First-principles data

Cs3Pr2PmS6 (C2/m)
functional: r2SCAN+rVV10
nearest neighbours (Pm–S): 2.85 Å
nearest neighbours (Pr–S): 2.89 Å
nearest neighbours (Cs–S): 3.49 Å

wurtzite BeO, (B_Be–V_Be) defect complex
functional: DFT (r2SCAN)
remark: some electrons of B_Be–v_Be(-5) may be the host's own; B_Be–v_Be(-5) may not be converged
binding energy (positive if they attract) (B_Be(-3) + v_Be(-2) → B_Be–v_Be(-5)): -1.94 eV

(1 1 0) BiMg2O6P surface (No. 63), MgO-terminated, with 2 O beneath, from the bulk band edges
functional: hybrid DFT (HSE06)
ionization energy: 7.4 eV

Ga3AlP4 (I-42m), C on P's site
functional: r2SCAN with HSE06 band edges
transition level above valence band (0/-1): 0.07 eV
transition level below conduction band (0/-1): 2.22 eV

BaSnS3 (Pnma), V on Sn's site, in the growth that favours it most
functional: r2SCAN+rVV10 with HSE06 band edges
formation energy with Fermi level at valence band top (charge +1): -0.09 eV
formation energy with Fermi level at valence band top (charge 0): 0.44 eV
formation energy with Fermi level at valence band top (charge -1): 1.61 eV
formation energy with Fermi level at valence band top (charge -2): 3.49 eV

zinc-blende InSb (F-43m), C on Sb's site
functional: hybrid DFT (HSE06)
transition level above valence band (0/-1): 0.02 eV
transition level below conduction band (0/-1): 0.35 eV

La4Ni3O10 (I4/mmm)
functional: r2SCAN+U
net magnetic moment: 0.2 μB/atom

CeRh3B (Pm-3m), (110) surface, ending in CeRhB over 2 Rh
functional: DFT (r2SCAN)
work function: 2.6 eV